Computed values

| Crystal | Symmetry | System | Method | Remark | Result | expt. |
|---|---|---|---|---|---|---|
| SrInAl2Sb | P3m1 | (11-20) surface, 9.0 Å film | DFT (PBEsol) | - | WF 3.30 eV | - |
| rock-salt HfC | Fm-3m | - | DFT (PBE) | - | bulk elastic modulus 251 GPa | bulk modulus 241 GPa (298 K) |
| CsICl2 | R-3m | neutral Cl-on-I antisite defect (Cl_{I}), 32-atom supercell | HSE06@PBE | - | computed largest eigenvalue gap in the neighborhood of the Fermi level 2.929 eV; computed ε(lowest unoccupied) − ε(highest occupied) 2.929 eV | - |
| BaSrO2 | C2/m | neutral Ba-on-Sr antisite defect (Ba_{Sr}), in-plane biaxial strain of -3.6%, (11-20) orientation (pseudocubic {110}), 36-atom simulation cell, elemental phases as reference | DFT (PBEsol) | doubtful | ΔEf 0.59 eV | - |
| orthorhombic LaTaO4 | - | neutral La-site vacancy (V_{La}), 24-atom supercell | DFT (PBE) | - | total magnetic moment per cell 1 μB; maximum site-projected spin moment 0.460 μB | - |
| Ti5S8 | C2/m | Cl-for-S substitution (Cl_{S}) (site 2 of 3), site fraction 1/16 | r2SCAN meta-GGA | - | mean density of states in a window of roughly ±0.4 eV centred on EF 0.584 states/eV per atom | - |
| In4B4N4As3P | P3m1 | - | PET-OMat-S (machine-learned potential) | - | mean atomic volume 15.0 Å3/atom | - |
| WCrN2 | I4mm | - | SevenNet-l3i5 (machine-learned potential) | - | E_form -0.14 eV per atom | - |